| compound | space group | system | theory | remark | result |
|---|---|---|---|---|---|
| BiAcNa2Se4 | P2/m, no. 10 | - | HSE | - | calculated minimum vertical band gap 2.439 eV |
| YCsTeSe | R3m, no. 160 | - | GGA-PBEsol | - | static dielectric constant 13.2 |
| HgAs2S4 | C2/m, no. 12 | - | r²SCAN | doubtful | harmonic mean of the directional hole effective masses 0.870 m_0 |
| Zn3CdSe4 | P-43m, no. 215 | - | HSE | - | E_form -0.83 eV atom⁻¹ |
| CsCl-type GaRh | - | - | GGA-PBEsol | - | electron-phonon resistivity at 300 K 11.6 μΩ cm |
| Ni2Nb | Cmcm, no. 63 | (001)-plane biaxial strain: +1.6% | SevenNet-0 (machine-learned potential) | - | lowest q = 0 optical phonon frequency ν_opt (minus sign if imaginary) 106.7 cm⁻¹ |
| HfOsIrAl | F-43m | - | GGA-PBEsol | doubtful | effective mass of electrons 0.35 m_0 |
| SnAg4Sb | P4/mmm, no. 123 | (110)-plane biaxial strain: +1% | r²SCAN | - | out-of-plane strain normal to (110) -1.417 % |